Calculated properties

compound	symmetry	system	method	result
tetragonal barium ruthenium niobium oxide Ba2RuNbO6	P4/mmm, tetragonal	under biaxial strain of +3% in the (001) plane, other dimensions fixed	r2SCAN	net moment 0.14 μB per atom
GeSi2N4	Pm	-3% uniaxial strain along [010]	GFN1-xTB (tight binding)	calculated band gap 3.86 eV